Within r2SCAN+rVV10, TaNi5 [F-43m] (-2.4% uniaxial strain along [111]) is found to have a density of states within about 0.2 eV of the Fermi level of 0.690 states/eV per atom.

Within r²SCAN, tetragonal Zr₂MoAu [#123] is found to have a density of states within about 0.2 eV of the Fermi level of 0.751 states/eV per atom and a mean Fermi velocity of 4.120 10⁵ m/s.

Within r2SCAN+D3(BJ), trigonal TiPtTe₄ [#164] is found to have a density of states within about 0.2 eV of the Fermi level of 0.408 states/eV per atom.

Within WC, cubic AgSc₂Au [#225] is found to have a density of states within about 0.2 eV of the Fermi level of 0.809 states/eV per atom and a mean Fermi velocity of 4.041 10⁵ m/s.

monoclinic ZrTiV₂N₂ [#6] was studied in rSCAN, where its density of states within about 0.2 eV of the Fermi level equals 0.495 states/eV per atom.

Within HSE06, rhombohedral GaAlNAs [#160] (sheared by +2.4% between the [0001] and [112̄0] axes) is found to have a density of states within about 0.2 eV of the Fermi level of 0.112 states/eV per atom.

tetragonal BaLaO [#129] was studied in HSE12s, where its density of states within about 0.2 eV of the Fermi level equals 0.979 states/eV per atom, its shear modulus (Hill average) equals 10.93 GPa, its Young's modulus (Hill average) equals 28.08 GPa, its elastic constant C11 equals 58.22 GPa, its elastic constant C12 equals 0.79 GPa and its elastic constant C13 equals 11.98 GPa.

cubic BaAlZn₂ [#225] was studied in LDA (remark: doubtful), where its density of states within about 0.2 eV of the Fermi level equals 0.369 states/eV per atom.

Within HSEsol, BaPt2Ga2 [I4/mmm] is found to have a density of states within about 0.2 eV of the Fermi level of 0.445 states/eV per atom.

Within WC, hexagonal SrAuBi [#187] is found to have a density of states within about 0.2 eV of the Fermi level of 0.293 states/eV per atom and a mean Fermi velocity of 3.911 10⁵ m/s.

Within r²SCAN, tetragonal Cu₃AsTe₄ [#121] (ε_[100] = -2%, uniaxial) is found to have a density of states within about 0.2 eV of the Fermi level of 0.327 states/eV per atom, an energy relative to the unstrained cell of 1.429 meV/atom and a uniaxial stress, positive in tension of -0.841 GPa.

hexagonal W₄GaC₂As [#187] was studied in r²SCAN, where its density of states within about 0.2 eV of the Fermi level equals 0.524 states/eV per atom.

Ti2TaWN4 [I4/mmm] was studied in HSE06, where its density of states within about 0.2 eV of the Fermi level equals 0.366 states/eV per atom.

Within BLYP+SOC, monoclinic AlCo₃Pt₂ [#10] (in the unit cell of FeCo₃Pt₂) is found to have a density of states within about 0.2 eV of the Fermi level of 1.241 states/eV per atom, a largest spin moment on one atom of 1.155 μB and a largest orbital moment on one atom, in size of 0.050 μB.

tetragonal V₅RuGa₂ [#115] was studied in PBEsol, where its density of states within about 0.2 eV of the Fermi level equals 1.088 states/eV per atom, its shear modulus (Hill average) equals 90.89 GPa, its Young's modulus (Hill average) equals 237.8 GPa, its elastic constant C11 equals 352.0 GPa, its elastic constant C12 equals 132.2 GPa and its elastic constant C13 equals 127.2 GPa.

tetragonal HfZrZnIn [#99] (in the unit cell of HfTiZnIn) was studied in r²SCAN, where its density of states within about 0.2 eV of the Fermi level equals 0.744 states/eV per atom and its mean Fermi velocity equals 3.216 10⁵ m/s.

orthorhombic NbCo₂B₄ [#71] was studied in r²SCAN, where its density of states within about 0.2 eV of the Fermi level equals 0.252 states/eV per atom.

monoclinic Pd₂AuIn₄ [#12] (sheared by +4.5% between the [010] and [001] axes) was studied in HISS, where its density of states within about 0.2 eV of the Fermi level equals 0.333 states/eV per atom, its energy relative to the unstrained cell equals 5.214 meV/atom and its shear stress equals 1.557 GPa.

Within HSE06, monoclinic AlPt₂Si₂ [#12] is found to have a density of states within about 0.2 eV of the Fermi level of 0.208 states/eV per atom, a shear modulus (Hill average) of 54.94 GPa, a Young's modulus (Hill average) of 148.3 GPa, a Poisson's ratio (Hill average) of 0.350, a longitudinal speed of sound in a polycrystal of 4.920 km/s and a transverse speed of sound in a polycrystal of 2.364 km/s.

tetragonal CaTiIr₂ [#123] was studied in r²SCAN, where its density of states within about 0.2 eV of the Fermi level equals 0.371 states/eV per atom, its Drude plasma energy (mean over directions) equals 5.435 eV, its Drude plasma energy (in the basal plane) equals 5.170 eV, its Drude plasma energy (along c) equals 5.929 eV, its resistivity times mean free path, ρλ (mean over directions) equals 12.75 10⁻¹⁶ Ω m² and its resistivity times mean free path, ρλ (in the basal plane) equals 15.18 10⁻¹⁶ Ω m².

tetragonal Hf₂MoPt [#123] was studied in rev-vdW-DF2, where its density of states within about 0.2 eV of the Fermi level equals 0.687 states/eV per atom and its mean Fermi velocity equals 4.091 10⁵ m/s.

Within r²SCAN, Ge7C [Amm2] (-0.8% biaxial strain in the (001) plane) is found to have a density of states within about 0.2 eV of the Fermi level of 0.091 states/eV per atom, an energy relative to the unstrained cell of 1.277 meV/atom and a mean in-plane stress, positive in tension of -1.255 GPa.

Within BEEF-vdW, hexagonal SrZnSi [#194] is found to have a density of states within about 0.2 eV of the Fermi level of 0.199 states/eV per atom.

B2 CoFe [#221] ((110) plane strained biaxially by -1.2%) was studied in rev-vdW-DF2, where its density of states within about 0.2 eV of the Fermi level equals 0.877 states/eV per atom, its mean Fermi velocity equals 3.408 10⁵ m/s, its spin polarisation near the Fermi level equals -63.78 %, its largest spin moment on one atom equals 2.696 μB, its energy relative to the unstrained cell equals 4.263 meV/atom and its mean in-plane stress, positive in tension equals -5.103 GPa. In the lab, unstrained CoFe (CuZn type, Pm-3m) shows an ordered moment of 3 μB (for Fe, ordered state).

Within r2SCAN+SOC, tetragonal LaScGa₂ [#123] (ε_[001] = +1%, uniaxial) is found to have a density of states within about 0.2 eV of the Fermi level of 0.558 states/eV per atom, a mean Fermi velocity of 4.096 10⁵ m/s, an energy relative to the unstrained cell of 0.572 meV/atom and a uniaxial stress, positive in tension of 0.871 GPa.

orthorhombic CaNiAu [#74] was studied in HSEsol, where its density of states within about 0.2 eV of the Fermi level equals 0.281 states/eV per atom.

tetragonal ScZrRuCo [#99] ((100) plane strained biaxially by -1.2%) was studied in PBEsol, where its density of states within about 0.2 eV of the Fermi level equals 0.422 states/eV per atom, its energy relative to the unstrained cell equals 4.901 meV/atom and its mean in-plane stress, positive in tension equals -4.072 GPa.

Within HSE06, In4N2PBi [P3m1] is found to have a density of states within about 0.2 eV of the Fermi level of 0.187 states/eV per atom.

Within r2SCAN+SOC, trigonal MgAu₂ZnIn [#156] is found to have a density of states within about 0.2 eV of the Fermi level of 0.242 states/eV per atom.

Within r²SCAN, tetragonal La₂Sc₂Si₂N [#139] is found to have a density of states within about 0.2 eV of the Fermi level of 0.846 states/eV per atom.

Within LDA, cubic ZrRu₃B [#221] is found to have a density of states within about 0.2 eV of the Fermi level of 0.537 states/eV per atom.

Within PBEsol, rhombohedral BaIrZnIn [#160] is found to have a density of states within about 0.2 eV of the Fermi level of 0.654 states/eV per atom, a mean Fermi velocity of 3.728 10⁵ m/s, a shear modulus (Hill average) of 19.00 GPa, a Young's modulus (Hill average) of 51.42 GPa, an elastic constant C11 of 103.0 GPa and an elastic constant C12 of 61.67 GPa.